First-principles data

one Ru atom on suspended single-layer 1T-HfSe2 with a closest-spaced pair of V_Se, one per face / HSE06+rVV10 on r²SCAN+rVV10 geometries (remark: the same calculation in r2SCAN+rVV10 missed its lab check; the empty opening is metastable) / binding energy (at its deepest site, against the free atom, positive if bound) 6.38 eV / energy relative to the free atom (at the transition state for passing through) -4.86 eV / energy relative to an adatom on the pristine sheet (at its deepest site) -2.28 eV / energy relative to an adatom on the pristine sheet (at the transition state for passing through) -0.77 eV
one Nb atom on substrate-free graphene with a hexagonal six-atom vacancy whose 6 undercoordinated edge atoms are exchanged for N / RPBE on r²SCAN+rVV10 geometries (remark: the same calculation in r2SCAN+rVV10 missed its lab check) / binding energy (at its deepest site, against the free atom, positive if bound) 6.19 eV / energy relative to an adatom on the pristine sheet (at its deepest site) -5.46 eV
Al (Fm-3m), substitutional-interstitial Cu-N pair (Cu on the Al site), 3.38 Å pair in a 108-site cell, 2 host atoms common to both first shells, N–Al coordination number 4 / RPBE on rescaled r²SCAN geometries (remark: not checked against measurements; takes r2SCAN's k-mesh correction, which is too large for this functional; may not be converged with the k-mesh) / binding energy (positive if they attract) 0.034 eV
one N atom on free-standing graphene with a six-atom hole (one ring) whose 6 rim atoms are replaced by N / rev-vdW-DF2 on r²SCAN+rVV10 geometries (remark: barely checked against measurements) / binding energy (at its deepest site, against the free atom, positive if bound) 2.35 eV / energy relative to ½ N2 (at its deepest site) 2.77 eV / energy relative to an adatom on the pristine sheet (at its deepest site) -1.56 eV
one V atom adsorbed on suspended graphene with an SW(55-77) defect / r²SCAN+rVV10 (remark: this method missed its lab check) / binding energy (at its deepest site, against the free atom, positive if bound) 2.15 eV / energy relative to the free atom (at the transition state for passing through) 0.71 eV / energy relative to bulk V (at its deepest site) 2.77 eV / energy relative to bulk V (at the transition state for passing through) 5.62 eV / energy relative to an adatom on the pristine sheet (at its deepest site) -1.06 eV / energy relative to an adatom on the pristine sheet (at the transition state for passing through) 1.79 eV
single W atom on suspended single-layer InSe with one V_Se in the top face / rev-vdW-DF2 on r²SCAN+rVV10 geometries (remark: the same calculation in r2SCAN+rVV10 missed its lab check) / binding energy (at its deepest site, against the free atom, positive if bound) 5.85 eV / energy relative to an adatom on the pristine sheet (at its deepest site) -4.28 eV
one Ag atom on free-standing monolayer 1H-MoS2 with Nb in place of one Mo / r²SCAN+rVV10 (remark: this method missed its lab check) / binding energy (at its deepest site, against the free atom, positive if bound) 2.34 eV / energy relative to the free atom (at the transition state for passing through) 4.76 eV / energy relative to bulk Ag (at its deepest site) 0.83 eV / energy relative to bulk Ag (at the transition state for passing through) 7.93 eV / energy relative to an adatom on the pristine sheet (at its deepest site) -1.47 eV / energy relative to an adatom on the pristine sheet (at the transition state for passing through) 5.63 eV
single Fe adatom on a free-standing pristine 1T-ZrS2 monolayer / RPBE on r²SCAN+rVV10 geometries (remark: the same calculation in r2SCAN+rVV10 missed its lab check) / binding energy (at its deepest site, against the free atom, positive if bound) 3.58 eV / energy relative to the free atom (at the transition state for passing through) -0.97 eV